According to DFT-PBEsol, HfLuSbO6 (P312) (on the lattice of LaHfSbO6) has a static relative permittivity of 32.4.